First-principles data

Task: estimate the r2SCAN result for Ta at the coincidence interface of Ru(0001) with β-Si3N4(0001) (one solute atom per 1.58 nm², matched at 25:3 surface cells, rotated by 30°, Si3N4 strained by 2.6% and 2.6%) (remark: not checked against measurements; an idealized interface, with no sites tried inside the Si3N4; includes a transfer of charge that parted faces wouldn't have).
Answer: ΔE_seg^s, bulk Ru substitutional site → Si3N4 fracture surface (negative if segregation is favored) 0.85 eV

Task: estimate the r2SCAN on r2SCAN+rVV10 geometries result for an I atom (bonded to Si of the surface) of reacted SiH2I2 (split into SiH2 (on Ni and Si), I (on Ni) and I (on Si)) on bare (010) surface of NiSi (space group Pnma, b < a and b < c) (adsorption density 0.89 nm⁻²) (remark: the thin slab distorts; the surface is metastable, as it has a lower form; other products may be lower).
Answer: Bader charge on I in the ground state -0.49 e, Bader charge on I in the core-hole state, including the charge of the hole 0.01 e and number of electrons gained by the adsorbate on core-hole formation from Bader analysis, which overestimates the charge transfer 0.64

Task: estimate the rev-vdW-DF2 result for Al(CH3CH(CH2)CH3)2(EtCp) adsorbed on Al-terminated RuAl(100) (remark: this method missed its lab check).
Answer: adsorption energy ΔE_ads (exothermic negative) -1.98 eV and ΔE_f (vs. Al(s), CH4(g), H2(g)) 10.06 eV

Q: What does harmonic transition-state theory on rev-vdW-DF2 give for the reaction Mo(N(CH3)2)4* → Mo(N(CH3)2)3* + N(CH3)2* on Mo(110) precovered with 4.6 NH per nm² (1.75 nm² cell) (remark: this method missed its lab check on clean surfaces' barriers; may be too fast, as any rise to the separated fragments isn't counted)?
A: The log10 of the forward rate constant in s⁻¹ at 200 °C is 11.9, the log10 of the forward rate constant in s⁻¹ at 300 °C is 11.9, the log10 of the forward rate constant in s⁻¹ at 400 °C is 12.0 and the log₁₀ of the reaction probability per gas-surface collision at 300 °C, without blocking by the layer is 0.0.

Q: What does r2SCAN give for tetragonal (P42/nmc) ZrO2 with In on 6.25% of the cation sites and Ta on 6.25% of the cation sites (stress-free, one quasi-random Zr28In2Ta2O64 cell) (remark: the same calculation in r2SCAN+rVV10 missed its lab check)?
A: The mean static k value at fixed strain is 68.3, the smallest principal static relative permittivity, strain-clamped is 18.1, the middle principal static relative permittivity at fixed strain is 91.0 and the largest principal low-frequency dielectric constant, clamped (fixed strain) is 95.9.

Q: What does transition-state theory on r2SCAN+rVV10 (no better than guessing on published processes) give for the initial uptake of ZrCl4 with no inhibitor on bare TiN(100) against amorphous HfO2 terminated by 6.7 OH per nm² (precursor pressure at the surface 10 Pa) (remark: this method missed its lab check on sticking probabilities; first steps on ideal surfaces, not a film's selectivity; one patch of a glass that a learned potential made; this approach missed its lab check on selectivity; uptake on HfO2 may be too high; uptake on TiN(100) may be too high)?
A: The log₁₀ of the uptake-rate ratio of TiN(100) to HfO2 at 150 °C is 0.0, the log₁₀ of the uptake-rate ratio of TiN(100) to HfO2 at 250 °C is 0.0 and the log₁₀ of the uptake-rate ratio of TiN(100) to HfO2 at 350 °C is 0.0.

Q: What does RPBE//rev-vdW-DF2 give for the reaction Ti(CH3C(CH3)O)* → Ti* + CH3C(CH3)O* on Al-terminated γ-TiAl(110) (remark: this method puts whole depositions too far uphill; may include the slab's own magnetism)?
A: The ΔE of reaction with adsorbates at infinite separation is 1.03 eV.

Q: What does CCSD(T)//PBE0-D3(BJ) give for the gas-phase reaction B(OtBu)3 → B(OH)(OtBu)2 + Me2C=CH2 (remark: not checked against measurements)?
A: The reaction enthalpy at 298 K is 57.2 kJ mol⁻¹.

Task: estimate the HSE06 on r2SCAN geometries result for 3C-SiC (F-43m) with As on 3.7% of the Si sites (1.8×10²¹ cm⁻³) (periodic array of neutral dopants, at the undoped r2SCAN lattice, no spin-orbit coupling) (remark: not checked against measurements).
Answer: E_F − E_CBM of the pure host at equal electron concentration with a homogeneous compensating background charge 0.745 eV

Task: estimate the r2SCAN-D4//ωB97X-D3(BJ) result for gaseous Mo(allyl)(CO)⁻ (triplet, anion of: (allyl)(carbonyl)molybdenum) (remark: a ground state's spin is unsure).
Answer: ΔE_el(triplet → quintet) 0.05 eV

Q: What does r2SCAN-D4/SMD//B3LYP-D4 give for the aqueous cleavage of the Si-C bond of Si(OH)F2-CH2SiH3 (a cluster model of SiC or SiCO) by water (3 further explicit waters, in pure water, associative path) (remark: this method missed its lab check)?
A: The G(reactant complex) − G(separated reactants) at 25 °C is 7.9 kJ mol⁻¹, the ΔG(separated reactants → intermediate adduct) at 25 °C is 29.8 kJ mol⁻¹, the second transition-state free energy at 25 °C for silicon–carbon bond cleavage with 2 hydrogen transfers, referenced to infinitely separated reactants is 143.6 kJ mol⁻¹ and the product-complex free energy at 25 °C, referenced to the free reactants is -71.7 kJ mol⁻¹.

Q: What does DD-PBE0 on HSE06 geometries give for Mg at the Zr position in m-ZrO2 (charge state -1, total spin 1/2, approximate point group C1) (remark: this charge is never the stable one)?
A: The total net spin on magnesium atoms is 0.00 electrons, the total net spin on oxygen atoms is 1.03 electrons and the total net spin on zirconium atoms is -0.03 electrons.

Task: estimate the r2SCAN on rescaled RPBE geometries result for vacancy-trapped carbon in cubic Fe [Im-3m] (ferromagnetic state) (remark: not checked against measurements; this functional tends to overestimate metals' moments).
Answer: log₁₀ c_v for 50% C trapping at 100 °C (c_v in vacancies per host atom) -4.3, log₁₀ c_v for 50% C trapping at 400 °C (c_v in vacancies per host atom) -2.6 and log₁₀ c_v for 50% C trapping at 800 °C (c_v in vacancies per host atom) -1.9

Q: What does LDA give for polar orthorhombic (Pca21) HfO2 with Ti on 6.25% of the cation sites ((111) thin film, in-plane biaxial strain -3%, one Hf30Ti2O64 quasirandom supercell, homogeneous ferroelectric switching along the Pbcm path in which O²⁻ penetrates the cation planes) (remark: the same calculation in r2SCAN+rVV10 missed its lab check; real films switch at far lower fields)?
A: The forward intrinsic coercive field (maximum-slope estimate from the switching path) is 17.7 MV/cm and the E_c (intrinsic, max. path slope, backward) is 15.9 MV/cm.

Task: estimate the PBE0-D3(BJ)//ωB97X-D3(BJ) result for the gas-phase dissociation ZrCl2(OMe) → ZrCl2 + OCH3 (remark: not checked against measurements).
Answer: BDE at 0 K 5.08 eV

Q: What does PBEsol give for the band of the antisymmetric deformation of SiH3 bonded to Si (2 modes per cell) at the reacting site after the step Si2H6(g) → Si2H5* + H* (at an adatom and the nearest rest atom (bare Si and bare Si)) on clean Si(111)-2×2 with adatoms (1.5 nm² cell) (remark: not checked against measurements; the product may have lower forms; rough, from few k-points)?
A: The in-plane infrared intensity I_x + I_y per cell is 81 km/mol.

Task: estimate the PBEsol result for off-center C on Si's site in W5Si3 [I4/mcm] (the 8h Si site) (remark: not checked against measurements).
Answer: defect formation energy relative to the lowest-energy C site at the W-rich limit where a native defect becomes spontaneous 0.00 eV, defect formation energy relative to the lowest-energy C site at the Si-rich limit where a native defect becomes spontaneous 0.98 eV and formation energy above that of the most favorable C site, for chemical potentials at the middle of their allowed range 0.00 eV

Q: What does HSE06 at r2SCAN's lattice give for H at an interstitial site neighboring the Zn vacancy in monoclinic InGaZnO4 [P2/m] (Ga and Zn ordered in rows, charge -1, Cs symmetry, local vibrational mode: the highest of 3, mainly a stretch of O-H)?
A: The harmonic wavenumber is 3620 cm-1.

Q: What does ωB97M-V//ωB97X-D3(BJ) give for homolytic cleavage of the Cl–F bond in gaseous ClF (remark: not checked against measurements)?
A: The BDE at 0 K is 2.65 eV.

Task: estimate the r2SCAN result for an In atom (bonded to 5 O; 3.29 Å from the defect) at interstitial H (charge +1; as a hydroxyl; nearest metals Zn at 2.5 Å, Zn at 2.6 Å, In at 2.7 Å, In at 3.0 Å and Zn at 3.3 Å) in amorphous In-Ga-Zn oxide (In:Ga:Zn = 5:1:6) (remark: not checked against measurements; a learned potential made the glass; without the cell's charged background, about 0.2 eV higher per unit of positive charge; with the core hole its sign may differ).
Answer: In 1s binding energy shift in the initial-state approximation, relative to the In mean in the pristine film -0.02 eV and initial-state ΔBE(In 1s) vs. the same atom without the defect 0.08 eV

Q: What does HSE06 on r2SCAN geometries give for an O atom (bonded to 1 Ga and 3 Zn at 1.86 to 2.02 Å) in amorphous mixed oxide of indium, gallium and zinc in the atomic proportions 3:1:2 (melt-quench model no. 5, without defects) (remark: such values missed their lab check; a learned potential made the glass)?
A: The ¹⁷O quadrupolar coupling constant C_Q is -2.42 MHz.

Q: What does binary-encounter-Bethe (BEB) theory on Hartree-Fock orbitals with an ωB97M-V threshold give for gaseous Ta(GeH3)Cl4 (name: tetrachloro(germyl)tantalum) (remark: not checked against measurements; Hartree-Fock's electronic state may differ from DFT's)?
A: The σ_max (total electron-impact ionization) is 19.9 Å² and the energy of the electron-impact ionisation cross-section maximum is 70 eV.

Q: What does r2SCAN+rVV10 give for a single Cu adatom on TiN(111), with a full layer of O in the places of the next N, and H on one O in three (remark: the adatom is only metastable, as it can react with the surface; an idealized termination)?
A: The shortest interatomic distance to O at the equilibrium adsorption site (lowest in energy) is 1.91 Å, the z_ad − z_top(clean) at the lowest-energy site is 0.19 Å, the Bader charge in the most favourable adsorption site is 0.61 e and the adatom spin moment magnitude (Hirshfeld) at the preferred adsorption site is 0.00 Bohr magnetons.

Q: What does HSE06 on r2SCAN geometries give for an O atom (bonded to 1 In and 3 Zn; 3.85 Å from the defect) at an O vacancy (charge +2; the missing O was bonded to 1 In and 3 Zn; nearest metals Zn at 2.2 Å, In at 2.4 Å, Zn at 2.8 Å, Ga at 3.0 Å and Zn at 3.0 Å) in amorphous mixed oxide of indium, gallium and zinc in the atomic proportions 1:3:6 (remark: such values missed their lab check; a learned potential made the glass)?
A: The ¹⁷O quadrupolar coupling constant C_Q is -1.85 MHz.